According to PBEsol, beta1-Cu3Al (under uniaxial strain of +2% in the [001] direction) (remark: doubtful: the k-mesh, or the interpolation on it, may be too coarse) has a strain energy E_s of 1.059 meV/atom and a uniaxial stress (+ tensile, − compressive) of 0.554 GPa.